Computed values

At the EAM (force field) level, Fe2Ni (P-3m1) shows a volume of 11.6 Å³/atom.
At the vdW-DF2 level, Mg₂GaSbN₄ (Pm, no. 6) (remark: doubtful: it includes the strain energy of another functional's geometry) shows an energy relative to the Pmn21 order of 61.74 meV/atom.